crystal; space group; functional; remark; enthalpy of mixing ΔH_mix from the R3 end members Ca2BiSbO6 and Sr2BiSbO6 [meV per atom]
SrCaBiSbO6; R3, no. 146; r2SCAN+D4; doubtful: the cell and its end members may not have kept one structure; 11.62